Simulation summary

Q: What does HSE06 give for AsHgLuTe (space group No. 156)?
A: The theoretical bandgap is 0.82 eV.

Task: estimate the r2SCAN result for BNi₆P₂ (space group No. 139).
Answer: heat of formation -0.41 eV/atom

Task: estimate the HSE06 result for Cu₂S₃Si (space group No. 36).
Answer: theoretical bandgap 2.38 eV
Experimentally, Cu2S3Si (phase not stated) has a band gap of 2.56 eV.

Q: What does PBE force theorem, mean field give for NiO₄Te (space group No. 30) (transition: Néel)?
A: The MFA Néel temperature from force-theorem J_ij is 235 K.